Simulation summary

Q: What does r2SCAN meta-GGA give for Pt₂AuTe₃ [P-3m1, trigonal]?
A: The heat of formation is -0.29 eV atom⁻¹.

Task: estimate the vdW-DF3-opt1 result for a film with its surfaces parallel to the (001) planes of Mo₂Pd₃ (about 10 Å thick ({100} on the underlying cubic axes), with Ag for the outermost Pd).
Answer: density of states within about 0.2 eV of the Fermi energy 1.006 states/eV per atom

Q: What does DFT (PBEsol) give for the (110) surface of L21 ZrNi₂Sn (8.8 Å film)?
A: The density of states within about 0.2 eV of the Fermi energy is 0.780 states/eV per atom.

Task: estimate the r2SCAN meta-GGA result for a neutral Sr vacancy defect (Vac_Sr) in Li₂SrAsH [Cmcm, orthorhombic] (40-atom cell) (remark: doubtful: the moment doesn't fit the electron count, so bands are partly filled on this k-mesh).
Answer: total spin moment m_s of the cell 0.670 μ_B and highest spin magnetic moment among all atomic sites 0.067 μ_B

Task: estimate the DFT (PBEsol) result for the (10-10) surface of Sc4PdNi2Zn [R-3m] (3.9 Å film).
Answer: theoretical band gap E_g 0.00 eV

Q: What does DFT-LDA give for the (100) surface of In3GaP4 [I-42m] (14.4 Å film) (remark: doubtful: it includes the strain energy of another functional's geometry)?
A: The surface energy is 1.12 J m-2.

Q: What does HSE06 hybrid DFT give for Au substituting for Pd (Au_Pd) in NbRh₂Pd [P4/mmm, tetragonal] (1 in 8)?
A: The density of states within about 0.4 eV of the Fermi energy is 0.482 states/eV per atom.

Q: What does DFT (PBEsol) give for the (100) surface of anti-ThCr2Si2-type Gd₂BiO₂ (7.7 Å film)?
A: The magnetization M is 2.82 μB/atom.

Task: estimate the rVV10 result for a sheet of SnTiNb2S8 [Cm] (1 layer).
Answer: density of states within about 0.2 eV of the Fermi energy 0.453 states/eV per atom

Task: estimate the HSE06 hybrid DFT result for Ba3LaS4 [P2/c].
Answer: density of states within about 0.4 eV of the Fermi energy 0.260 states/eV per atom

Q: What does MS1 give for a neutral C interstitial defect (Cᵢ) in Ti₃Pt₂PdZnIn₂ [Amm2, orthorhombic] (27-atom cell)?
A: The density of states within about 0.4 eV of the Fermi energy is 0.561 states/eV per atom.

Q: What does r²SCAN+SOC give for a neutral N interstitial (Nᵢ) in ZrTi₅N₆ [P4/mmm, tetragonal] (48-atom cell, from the pure elements) (remark: doubtful: it includes the strain energy of another functional's geometry)?
A: The E_form is 3.16 eV.